First-principles data

rhombohedral NiPdPtFe [R3m, no. 160] was studied in PET-OMat-S (machine-learned potential), where its shear modulus (VRH average) equals 70.07 GPa, its VRH Young's modulus equals 186.6 GPa, its second-order elastic constant C11 equals 298.5 GPa, its second-order elastic constant C12 equals 130.9 GPa, its second-order elastic constant C13 equals 125.5 GPa and its second-order elastic constant C33 equals 299.3 GPa.
orthorhombic CuNi₂Ru [Cmmm, no. 65] was studied in MACE-MPA-0 (machine-learned potential), where its shear modulus (VRH average) equals 95.82 GPa, its VRH Young's modulus equals 249.4 GPa, its Poisson's ratio (Hill) equals 0.302, its polycrystalline longitudinal elastic wave velocity v_l equals 5.901 km/s, its aggregate shear-wave velocity V_S equals 3.145 km/s and its Debye temperature from elastic wave velocities equals 455.8 K.
tetragonal ordered Si₀.₂₅Ge₀.₇₅ [P-4m2, no. 115] was studied in GFN1-xTB (tight binding), where its shear modulus (VRH average) equals 35.74 GPa, its VRH Young's modulus equals 92.09 GPa, its second-order elastic constant C11 equals 124.5 GPa, its second-order elastic constant C12 equals 38.90 GPa, its second-order elastic constant C13 equals 54.56 GPa and its second-order elastic constant C33 equals 107.8 GPa.
ZnAl4 [R-3m] was studied in PET-OMat-S (machine-learned potential), where its shear modulus (VRH average) equals 22.26 GPa, its VRH Young's modulus equals 60.68 GPa, its second-order elastic constant C11 equals 102.1 GPa, its second-order elastic constant C12 equals 56.17 GPa, its second-order elastic constant C13 equals 61.54 GPa and its second-order elastic constant C33 equals 103.0 GPa.
orthorhombic ordered Mg₀.₄Cd₀.₂Zn₀.₄O [Imm2, no. 44] was studied in MACE-MPA-0 (machine-learned potential), where its shear modulus (VRH average) equals 36.32 GPa, its VRH Young's modulus equals 98.20 GPa, its Poisson's ratio (Hill) equals 0.352, its polycrystalline longitudinal elastic wave velocity v_l equals 5.816 km/s, its aggregate shear-wave velocity V_S equals 2.781 km/s and its Debye temperature from elastic wave velocities equals 394.6 K.
monoclinic ordered Sn₀.₅Ge₀.₅Si₂N₄ [Pm, no. 6] was studied in PET-OMat-S (machine-learned potential), where its shear modulus (VRH average) equals 78.02 GPa, its VRH Young's modulus equals 205.6 GPa, its Poisson's ratio (Hill) equals 0.318, its empirical Vickers hardness estimate equals 11.78 GPa, its polycrystalline longitudinal elastic wave velocity v_l equals 8.408 km/s and its aggregate shear-wave velocity V_S equals 4.345 km/s.
Within PET-OMAD-S (machine-learned potential), Sc4GaN5 [I4/mmm] is found to have a shear modulus (VRH average) of 153.9 GPa, a VRH Young's modulus of 365.2 GPa, a second-order elastic constant C11 of 402.4 GPa, a second-order elastic constant C12 of 60.44 GPa, a second-order elastic constant C13 of 111.5 GPa and a second-order elastic constant C33 of 377.7 GPa.
Within PET-OMat-S (machine-learned potential), trigonal InGa₂PBi₂ [P3m1, no. 156] is found to have a shear modulus (VRH average) of 15.01 GPa, a VRH Young's modulus of 39.74 GPa, a second-order elastic constant C11 of 54.18 GPa, a second-order elastic constant C12 of 26.51 GPa, a second-order elastic constant C13 of 26.86 GPa and a second-order elastic constant C33 of 72.69 GPa.
Within MACE-MPA-0 (machine-learned potential), cubic ScLiAg₂F₆ [Fm-3m, no. 225] (at p = 6 GPa) is found to have a shear modulus (VRH average) of 32.31 GPa, a VRH Young's modulus of 86.14 GPa, a second-order elastic constant C11 of 138.2 GPa, a second-order elastic constant C12 of 59.97 GPa, a second-order elastic constant C44 of 28.44 GPa and a Poisson's ratio (Hill) of 0.333.
Within PET-MAD-S 1.6 (machine-learned potential), orthorhombic AuLaBaSi₃ [Amm2, no. 38] is found to have a shear modulus (VRH average) of 36.40 GPa, a VRH Young's modulus of 92.67 GPa, a Poisson's ratio (Hill) of 0.273, a polycrystalline longitudinal elastic wave velocity v_l of 4.269 km/s, an aggregate shear-wave velocity V_S of 2.385 km/s and a Debye temperature from elastic wave velocities of 273.6 K.
Within MACE-MPA-0 (machine-learned potential), monoclinic CSiO₄ [P2₁, no. 4] is found to have a shear modulus (VRH average) of 42.73 GPa and a VRH Young's modulus of 102.9 GPa.
Within GFN1-xTB (tight binding), rhombohedral Bi₈Se₉ [R-3m, no. 166] is found to have a shear modulus (VRH average) of 18.55 GPa, a VRH Young's modulus of 49.89 GPa, a second-order elastic constant C11 of 90.31 GPa, a second-order elastic constant C12 of 40.35 GPa, a second-order elastic constant C13 of 42.11 GPa and a second-order elastic constant C33 of 60.59 GPa.
orthorhombic Si₃Ge₂Sn [Imm2, no. 44] was studied in PET-OMAD-S (machine-learned potential), where its shear modulus (VRH average) equals 36.09 GPa, its VRH Young's modulus equals 92.32 GPa, its Poisson's ratio (Hill) equals 0.279, its empirical Vickers hardness estimate equals 5.450 GPa, its polycrystalline longitudinal elastic wave velocity v_l equals 5.298 km/s and its aggregate shear-wave velocity V_S equals 2.934 km/s.
orthorhombic ordered In₀.₇₅Al₀.₂₅Sb [Pmm2, no. 25] was studied in PET-OMAD-S+D3(BJ) (machine-learned potential), where its shear modulus (VRH average) equals 21.59 GPa, its VRH Young's modulus equals 56.51 GPa, its Poisson's ratio (Hill) equals 0.308, its empirical Vickers hardness estimate equals 3.261 GPa, its polycrystalline longitudinal elastic wave velocity v_l equals 3.738 km/s and its aggregate shear-wave velocity V_S equals 1.967 km/s.
Within MACE-MPA-0 (machine-learned potential), orthorhombic GeTiO₄ [Cmmm, no. 65] is found to have a shear modulus (VRH average) of 111.4 GPa, a VRH Young's modulus of 279.2 GPa, a Poisson's ratio (Hill) of 0.253, a polycrystalline longitudinal elastic wave velocity v_l of 8.212 km/s, an aggregate shear-wave velocity V_S of 4.720 km/s and a Debye temperature from elastic wave velocities of 719.4 K.
Within MACE-MPA-0 (machine-learned potential), hexagonal BiGa [P6₃/mmc, no. 194] (remark: doubtful: it relaxed to a cell whose proportions differ from the given one's by over 8%) is found to have a shear modulus (VRH average) of 7.20 GPa, a VRH Young's modulus of 20.48 GPa and a ΔE relative to the CsCl-type structure of 0.72 meV atom⁻¹.
SiGe [P-3m1] was studied in GGA-PBE, where its shear modulus (VRH average) equals 55.69 GPa, its VRH Young's modulus equals 133.4 GPa, its second-order elastic constant C11 equals 155.3 GPa, its second-order elastic constant C12 equals 39.79 GPa and its second-order elastic constant C13 equals 25.41 GPa.
monoclinic BAl₃N₂P₂ [Pm, no. 6] was studied in PET-OMat-S (machine-learned potential), where its shear modulus (VRH average) equals 75.87 GPa, its VRH Young's modulus equals 191.5 GPa, its Poisson's ratio (Hill) equals 0.262, its polycrystalline longitudinal elastic wave velocity v_l equals 9.106 km/s, its aggregate shear-wave velocity V_S equals 5.169 km/s and its Debye temperature from elastic wave velocities equals 722.5 K.
Within GGA-PBE, trigonal CdAs₂O₆ [P-31m, no. 162] is found to have a shear modulus (VRH average) of 58.61 GPa, a VRH Young's modulus of 152.7 GPa, a second-order elastic constant C11 of 297.3 GPa, a second-order elastic constant C12 of 127.1 GPa and a second-order elastic constant C13 of 62.49 GPa.
zinc blende AlN was studied in PET-MAD-S 1.6 (machine-learned potential), where its shear modulus (VRH average) equals 132.3 GPa, its VRH Young's modulus equals 322.6 GPa, its second-order elastic constant C11 equals 292.0 GPa, its second-order elastic constant C12 equals 141.5 GPa, its second-order elastic constant C44 equals 192.9 GPa and its Poisson's ratio (Hill) equals 0.220. When AlN (P63mc) is measured, the shear modulus is 131 GPa, the Young's modulus is 345 GPa (bulk value) and the Poisson's ratio is 0.25 (ceramic, 298 K).
trigonal CuAl₂Co₅ [P3m1, no. 156] was studied in PET-OMat-S (machine-learned potential), where its shear modulus (VRH average) equals 78.59 GPa, its VRH Young's modulus equals 201.5 GPa, its second-order elastic constant C11 equals 247.6 GPa, its second-order elastic constant C12 equals 107.1 GPa, its second-order elastic constant C13 equals 92.74 GPa and its second-order elastic constant C33 equals 311.7 GPa.
Within GGA-PBEsol, cubic perovskite PbCsI₃ is found to have a shear modulus (VRH average) of 7.43 GPa, a VRH Young's modulus of 19.50 GPa, a second-order elastic constant C11 of 43.52 GPa, a second-order elastic constant C12 of 4.35 GPa and a second-order elastic constant C44 of 3.35 GPa.
Within MACE-MPA-0 (machine-learned potential), cubic PtMoSi [F-43m, no. 216] (at the lattice parameters of MoNiSi) is found to have a shear modulus (VRH average) of 39.55 GPa, a VRH Young's modulus of 114.8 GPa, a second-order elastic constant C11 of 442.1 GPa, a second-order elastic constant C12 of 366.0 GPa, a second-order elastic constant C44 of 40.59 GPa and a Poisson's ratio (Hill) of 0.451.
Within BLYP, cubic ZrPbO₃ [Pm-3m, no. 221] (at p = 5 GPa) is found to have a shear modulus (VRH average) of 80.36 GPa, a VRH Young's modulus of 207.9 GPa, a second-order elastic constant C11 of 311.1 GPa, a second-order elastic constant C12 of 96.66 GPa and a second-order elastic constant C44 of 66.18 GPa. As measured, ZrPbO3 (cubic perovskite, Pm-3m) at ambient pressure has a C11 of 180.3 GPa (single crystal, paraelectric phase, softened close to the antiferroelectric transition temperature, Brillouin light scattering) and a C44 of 62.6 GPa (single crystal, paraelectric phase, close to the antiferroelectric transition temperature, Brillouin light scattering).